Calculated properties

We ran rev-vdW-DF2 on an adlayer of CHC on the Si termination of Mo₅Si₃(110) (1.01 nm² of surface per periodic cell) (remark: not checked against measurements; the surface itself rearranges; at best metastable in rev-vdW-DF2; a forced packing, past saturation) and found that its ΔEf per adsorbate at 12.9 nm^-2 vs. CH₄(g) and H₂(g), mean is 4.09 eV. When an oxygen interstitial (Oᵢ) in α-diantimony tritelluride is calculated with r2SCAN+rVV10, the oxygen Bader net charge at a total defect charge of 0 is -1.21 e and the oxygen Bader net charge at a total defect charge of -2 is -1.28 e.